DFT results

Ag2Au3Cu12Zn10 (C2/m, monoclinic), near pair by hybrid DFT (HSE06) (remark: doubtful) → mean density of states in a window of roughly ±0.4 eV centred on EF 0.262 states/eV per atom